DFT results

* TaW$_{3}$S$_{6}$Te$_{2}$ (P3m1), Sb-for-Te substitution (Sb$_{Te}$) (next to 3 W), doped with 25% antimony: r2SCAN meta-GGA (remark: doubtful) near-Fermi-level density of states (DOS, window half-width ≈ 0.4 eV) 0.293 states/eV per atom